Cl* on Si-terminated Mo3Si(110) with I preadsorbed at a coverage of 5.9 nm⁻² (cell cross-section 1.35 nm^2) was studied in rev-vdW-DF2, where its shortest adsorbate-to-substrate Cl–Si bond distance equals 2.15 Å.